First-principles data

compound & space group & case & theory & result \\
\hline
anticotunnite magnesium silicide(101) surface & - & outermost layer MgSi, subsurface Mg & DFT-r2SCAN & WF 3.83 eV \\
BaSr$_2$FeO$_5$ & #71 & - & r²SCAN+U & magnetisation μ$_{0M}$ 0.35 T; spin polarization at E$_F$ 100 % \\
aluminum thiophosphate & #112 & As$_{\mathrm{S}}$ center & r²SCAN+rVV10 with HSE06 band edges & donor level (1+/0) above E$_v$ 0.92 eV; donor level (1+/0) below E$_c$ 2.80 eV; acceptor level (0/1-) above E$_v$ 2.13 eV; acceptor level (0/1-) below E$_c$ 1.59 eV \\
MgZnSe$_2$ & #31 & Al$_{\mathrm{Mg}}$ center & DD-RSH-CAM & donor level (1+/0) above E$_v$ 3.73 eV; donor level (1+/0) below E$_c$ 0.04 eV \\